| Formula | Space group | Case | Theory | Calculated band gap [eV] |
|---|---|---|---|---|
| Ni3In4Sn | No. 99 | uniaxial strain ε = +2.25% along [110] | DFT-PBEsol | 0.00 |
| SrAuSe2 | No. 12 | - | DFT-PBEsol | 0.00 |